Calculated properties

Ag2In (Immm) by LDA (remark: doubtful) -> Fermi-surface average of v_F 12.08 10⁵ m/s
MoNb (Fd-3m), on the lattice of TaNb by TM (remark: doubtful) -> Fermi-surface average of v_F 6.108 10⁵ m/s